Simulation summary

one F atom on free-standing monolayer h-BN, four-atom hole around one N (that N and its three neighbours removed), in its as-landed position by r2SCAN+rVV10 => maximum guest harmonic frequency in the rigid-sheet approximation 734 cm-1, harmonic frequency of the adsorbate's 2nd highest mode (frozen substrate) 366 cm-1, 3rd highest harmonic normal-mode frequency of the guest with all host atoms frozen 193 cm-1